Simulation summary

Compound	Space group	Method	Enthalpy of formation [eV/atom]
hexagonal CsRbLa$_2$O$_4$	P$\bar{6}$m2, No. 187	MS-PBEl	-2.57
Cd2Cu5O7	R3m	PBEsol	-0.55
monoclinic Ba$_2$Ca$_2$IBr$_7$	Cm, No. 8	PET-OMat-S+D3(BJ) (machine-learned potential)	-2.31
monoclinic Cd$_5$ZnTeS$_3$Se$_2$	Cm, No. 8	PBEsol	-0.56